DFT results

Task: estimate the PBEsol result for CoRu5Nb4 (space group C2/m, no. 12).
Answer: energy of formation -0.20 eV/atom

Q: What does r2SCAN give for an Ag4LaMg5(110) slab (space group P4/mmm, no. 123) (t_film = 9.3 Å)?
A: The mean distance to the nearest neighbour is 2.831 Å, the distance between the film's outermost nuclei is 7.327 Å and the shortest distance between two atoms is 2.754 Å.

Task: estimate the HSE06 result for Ag7AuGe2Sb (space group Cm).
Answer: density of states within about 0.4 eV of the Fermi level 0.274 states/eV per atom

Q: What does HSE06 give for a Sn3Ni2RhSc3(10-10) slab (space group P-62m, no. 189) (t_film = 18.8 Å)?
A: The density of states within about 0.2 eV of the Fermi level is 0.359 states/eV per atom.

Task: estimate the r2SCAN result for a neutral ruthenium monovacancy (V_Ru) (next to 8 Al) in Al2Ru3Ti (space group P4/mmm, no. 123) (24 atoms per supercell) (remark: doubtful).
Answer: density of states within about 0.4 eV of the Fermi level 0.543 states/eV per atom

Task: estimate the SOGGA result for Pb6ZnMgS8 (space group P-1, no. 2) (remark: doubtful: it includes the strain energy of another functional's geometry).
Answer: energy of mixing from MgPb3S4 and ZnPb3S4 in the C2/m structure 1.180 meV/atom

Q: What does HSE06 give for ZnO?
A: The calculated widest gap near the Fermi level is 2.499 eV and the calculated gap between filled and empty levels is 2.499 eV.
When it is measured, the band gap is 3.44 eV (0 K, direct).

Q: What does r2SCAN+D3(BJ) give for a Ga5NP3As(11-20) slab (space group R3m, no. 160) (t_film = 7.5 Å)?
A: The ionization energy is 5.53 eV.

Q: What does PBEsol give for Sc4O5 (space group I4/m)?
A: The bulk modulus is 171 GPa.

Task: estimate the r2SCAN result for a Sn4NiCo(11-20) slab (space group R-3m, no. 166) (t_film = 8.7 Å).
Answer: surface energy 0.87 J/m2

Task: estimate the HSE06 result for RuTa2N3 (space group P-62m, no. 189).
Answer: density of states within about 0.2 eV of the Fermi level 0.259 states/eV per atom

Task: estimate the r2SCAN result for a neutral zinc monovacancy (V_Zn) (site 1 of 2) in Zn2HgCd2S5 (space group Cm, no. 8) (30 atoms per supercell) (remark: doubtful: the moment doesn't fit the electron count, so bands are partly filled on this k-mesh).
Answer: net spin moment of the cell 0.811 μB and largest spin moment on one atom 0.111 μB

Q: What does HSE06 give for an Al4Ni2Co3Ru3(100) slab (space group P2/m, no. 10) (t_film = 12.1 Å)?
A: The density of states within about 0.2 eV of the Fermi level is 0.325 states/eV per atom, the spin polarisation near the Fermi level is -6.98 % and the largest spin moment on one atom is 1.781 μB.

Q: What does r2SCAN+D3(BJ) give for a WV2(10-10) slab (space group P-3m1, no. 164) (t_film = 14.7 Å)?
A: The density of states within about 0.2 eV of the Fermi level is 1.216 states/eV per atom.

Q: What does rVV10 give for AsSe2 (space group C2, no. 5)?
A: The calculated band gap is 0.75 eV.

Task: estimate the r2SCAN result for a neutral aluminum monovacancy (V_Al) (site 1 of 4) in Al8CaSr3 (space group P3m1, no. 156) (36 atoms per supercell).
Answer: mean outward shift of the defect site's first shell of neighbours 0.051 Å and largest shift of a host atom 0.088 Å